Simulation summary

C on O's site near the interface of amorphous HfO2 on amorphous InGa3Zn2O8, 6.8 Å into the amorphous InGa3Zn2O8 from interface 2 by HISS (remark: one site in one model; shallow levels aren't counted; the defect moves or rebonds away from this site; includes a wider rearrangement of the stack) -> energetically favored charge state with the Fermi level at the top of the valence band of amorphous InGa₃Zn₂O₈ 6 e, stable charge state with the Fermi level at the conduction band minimum of a-InGa₃Zn₂O₈ -2 e
Ga on Al's site near the interface of amorphous Al2O3 on amorphous InGa3Zn2O8, 5.1 Å into the amorphous Al2O3 from interface 1, at a site bonded to 6 O by hybrid DFT (HSE06) (remark: one site in one model; shallow levels aren't counted) -> energetically favored charge state with the Fermi level at the top of the valence band of amorphous InGa₃Zn₂O₈ 1 e, stable charge state with the Fermi level at the conduction band minimum of a-InGa₃Zn₂O₈ 0.00 e